Computed values

Q: What does DFT-PBEsol give for ZrNbW4Cr2N4 [I4mm, tetragonal] (ε_[001] = -1.2%, uniaxial)?
A: The volume is 11.5 Å³/atom.